Simulation summary

MACE-MPA-0 (machine-learned potential) run on hexagonal CdMgS3Zn [P63mc, No. 186] finished: lowest optical phonon frequency at Γ (imaginary shown as negative) = 26.50 cm⁻¹
MACE-MPA-0 (machine-learned potential) run on hexagonal Ir2Mg3Sc3 [P-62m, No. 189] finished: lowest optical phonon frequency at Γ (imaginary shown as negative) = 67.54 cm⁻¹
vdW-DF-cx run on cubic Cd2Pb [Fm-3m, No. 225] finished: lowest optical phonon frequency at Γ (imaginary shown as negative) = 91.13 cm⁻¹
N12 run on orthorhombic CdPbSe4Sn2 [Cmmm, No. 65] finished: lowest optical phonon frequency at Γ (imaginary shown as negative) = -39.92 cm⁻¹
EAM (force field) run on tetragonal Fe2PtTi3 [P4/mmm, No. 123] (remark: doubtful: it relaxed to a cell whose proportions differ from the given one's by over 8%) finished: lowest optical phonon frequency at Γ (imaginary shown as negative) = 96.32 cm⁻¹
GGA-PBEsol run on Au7Cu [I4/mmm] finished: lowest optical phonon frequency at Γ (imaginary shown as negative) = 56.14 cm⁻¹
PET-OMat-S (machine-learned potential) run on trigonal C6Hf2Si3W [P3m1, No. 156] finished: lowest optical phonon frequency at Γ (imaginary shown as negative) = 34.95 cm⁻¹
GGA-PBEsol run on tetragonal Ba4ClSbTe2 [I4/mmm, No. 139] finished: lowest optical phonon frequency at Γ (imaginary shown as negative) = 33.02 cm⁻¹
PET-OMat-S (machine-learned potential) run on hexagonal IrNi3Si2 [P-6m2, No. 187] finished: lowest optical phonon frequency at Γ (imaginary shown as negative) = 28.48 cm⁻¹
SevenNet-l3i5 (machine-learned potential) run on hexagonal In3IrNb3Pd [P-6, No. 174] finished: lowest optical phonon frequency at Γ (imaginary shown as negative) = -34.21 cm⁻¹
HSE12 run on monoclinic CaS3Zn2 [C2/m, No. 12] finished: lowest optical phonon frequency at Γ (imaginary shown as negative) = -73.86 cm⁻¹
GGA-PBEsol run on orthorhombic AgCoCuIr [Pmm2, No. 25] finished: lowest optical phonon frequency at Γ (imaginary shown as negative) = 85.09 cm⁻¹
MACE-MPA-0 (machine-learned potential) run on monoclinic Ag2BiLaS4 [P2/m, No. 10] finished: lowest optical phonon frequency at Γ (imaginary shown as negative) = 21.89 cm⁻¹
GGA-PBEsol run on monoclinic Cd2Mg2Se3Te [C2, No. 5] finished: lowest optical phonon frequency at Γ (imaginary shown as negative) = 46.06 cm⁻¹, direction-averaged optical dielectric constant = 6.222, direction-averaged n(0) = 2.494
MACE-MPA-0 (machine-learned potential) run on Ca3Sc3Sn2TaO14 [P321] finished: lowest optical phonon frequency at Γ (imaginary shown as negative) = -63.05 cm⁻¹
GGA-PBEsol run on tetragonal Lu2O2Sb [I4/mmm, No. 139] finished: lowest optical phonon frequency at Γ (imaginary shown as negative) = 63.06 cm⁻¹
GGA-PBEsol run on tetragonal CoMnSi [I4mm, No. 107] finished: lowest optical phonon frequency at Γ (imaginary shown as negative) = 213.9 cm⁻¹
PET-OMat-S (machine-learned potential) run on TiPt4Al3 [P4/mmm] finished: lowest optical phonon frequency at Γ (imaginary shown as negative) = -50.64 cm⁻¹
r2SCAN meta-GGA run on U2Ta [P6/mmm] finished: lowest optical phonon frequency at Γ (imaginary shown as negative) = 95.03 cm⁻¹
PET-OMat-S (machine-learned potential) run on Nb4In3 [I4/mmm] finished: lowest optical phonon frequency at Γ (imaginary shown as negative) = 72.23 cm⁻¹
GGA-PBEsol run on cubic Ca3GeO5 [P-43m, No. 215] finished: lowest optical phonon frequency at Γ (imaginary shown as negative) = 152.4 cm⁻¹, direction-averaged optical dielectric constant = 3.609, direction-averaged n(0) = 1.900, ne − no = 0.000
vdW-DF2 run on HfIrSi [Pnma] finished: lowest optical phonon frequency at Γ (imaginary shown as negative) = 60.17 cm⁻¹
PET-OMat-S (machine-learned potential) run on orthorhombic Co2GePtSi2 [Amm2, No. 38] finished: lowest optical phonon frequency at Γ (imaginary shown as negative) = 25.88 cm⁻¹
SevenNet-l3i5 (machine-learned potential) run on rhombohedral GaHgSSb [R3m, No. 160] finished: lowest optical phonon frequency at Γ (imaginary shown as negative) = 32.16 cm⁻¹
PET-OMAD-S (machine-learned potential) run on rhombohedral Al2N5Sc2Y [R3m, No. 160] finished: lowest optical phonon frequency at Γ (imaginary shown as negative) = 100.3 cm⁻¹
SevenNet-l3i5 (machine-learned potential) run on rhombohedral IrO6Sc3 [R-3, No. 148] finished: lowest optical phonon frequency at Γ (imaginary shown as negative) = 113.8 cm⁻¹
PET-MAD-S 1.6+D3(BJ) (machine-learned potential) run on cubic CuF6Rb2Rh [Fm-3m, No. 225] finished: lowest optical phonon frequency at Γ (imaginary shown as negative) = 98.60 cm⁻¹
MACE-MPA-0+D3(BJ) (machine-learned potential) run on C3H5N3O8 [Cmc21], at 2 GPa (remark: doubtful: it relaxed to a cell whose proportions differ from the given one's by over 8%) finished: lowest optical phonon frequency at Γ (imaginary shown as negative) = -58.02 cm⁻¹
MEAM (force field) run on tetragonal Fe5Mn2Ni [P4mm, No. 99] finished: lowest optical phonon frequency at Γ (imaginary shown as negative) = 103.5 cm⁻¹
SevenNet-0 (machine-learned potential) run on orthorhombic Ge2IrNi3Si2 [Amm2, No. 38] (remark: doubtful: it relaxed to a cell whose proportions differ from the given one's by over 8%) finished: lowest optical phonon frequency at Γ (imaginary shown as negative) = 70.97 cm⁻¹
PET-MAD-S 1.6 (machine-learned potential) run on trigonal tellurium (remark: doubtful: it relaxed to a cell whose proportions differ from the given one's by over 8%) finished: lowest optical phonon frequency at Γ (imaginary shown as negative) = 83.48 cm⁻¹
SevenNet-l3i5 (machine-learned potential) run on trigonal Al4As5B2P [P3m1, No. 156] finished: lowest optical phonon frequency at Γ (imaginary shown as negative) = 42.32 cm⁻¹